a collision-limit estimate on r²SCAN-D4//PBE0-D3(BJ) run on gas-phase reaction InH2(OH) → InH(OH) + H (remark: not checked against measurements) finished: upper-bound log10 k(p→∞) at 200 °C, with k in s⁻¹ = -14.0, upper-bound log10 k(p→∞) at 300 °C, with k in s⁻¹ = -8.7, upper-bound log10 k(p→∞) at 400 °C, with k in s⁻¹ = -4.9
TASK run on Ga_In near the a-HfO2/a-In2O3 interface, at a depth of 3.1 Å in amorphous In2O3 from interface 1 (remark: one site in one model; the glass itself may hold the carrier; the same calculation in HSE06 missed its lab check) finished: ε(+2/0) − E_VBM, a-In2O3 = 0.87 eV
ωB97M-V/C-PCM//B3LYP-D4 with no outer waters run on complex formation step C5H5N + [Ru(H2O)6]³⁺ ⇌ [Ru(C5H5N)(H2O)5]³⁺ + H2O in aqueous medium, ligand, in any protonation state: pyridine (remark: the same calculation in ωB97M-V/SMD missed its lab check) finished: lg K for complex formation at 25 °C = 11.3
scalar-relativistic r²SCAN run on an isolated pair of neutral Os and Au atoms, lowest electronic state found, the interaction energy over the bare nuclei's repulsion (remark: not checked against measurements; lacks spin-orbit coupling, which matters here) finished: screening function at r = 1.2 Å = 0.00174, screening function at r = 1.3 Å = 0.00119, screening function at r = 1.4 Å = 0.000811, screening function at r = 1.5 Å = 0.000545, screening function at r = 1.6 Å = 0.000357, screening function at r = 1.8 Å = 0.000126
scalar-relativistic MP2 run on carbon–thallium neutral-atom pair in isolation, collision treated classically, repulsive wall only, lowest state found, as a function of relative translational energy (remark: not checked against measurements) finished: transport cross section at 100 eV = 2.93 Å², transport cross section at 300 eV = 1.73 Å², transport cross section at 1000 eV = 0.871 Å², transport cross section at 3000 eV = 0.403 Å²
r²SCAN+rVV10 run on HfI4(ads) on β-Si3N4(0001), surface termination 6.0 NH2/nm² + 6.0 NH/nm², undissociated, 0.67 molecules/nm² finished: E_def,surf = 0.75 eV, adsorbate strain energy (distortion/interaction analysis) = 2.00 eV, interaction energy of the deformed adsorbate and surface = -3.94 eV, nonlocal dispersion component of E_ads = -0.60 eV, ΔZPE_ads = 0.01 eV, highest-frequency harmonic mode of the adsorbate = 192 cm-1
ωB97M-V//ωB97X-D3(BJ) run on gaseous Co(CO)2(NO)(NCMe), name: (acetonitrile)dicarbonyl(nitrosyl)cobalt (remark: not checked against measurements; spin-contaminated; the ion is at best metastable) finished: electron affinity E(optimized neutral) − E(optimized anion) = 0.13 eV, vertical detachment energy of the anion = 0.79 eV
binary-encounter-Bethe (BEB) theory on Hartree-Fock orbitals with an ωB97M-V threshold run on gaseous BMe(NH2)2, name: diamino(methyl)borane (remark: not checked against measurements) finished: total electron-impact ionization cross section at 70 eV = 9.84 Å², total electron-impact ionization cross section at 100 eV = 9.66 Å², total electron-impact ionization cross section at 200 eV = 7.74 Å², total electron-impact ionization cross section at 500 eV = 4.57 Å², total electron-impact ionization cross section at 1000 eV = 2.78 Å²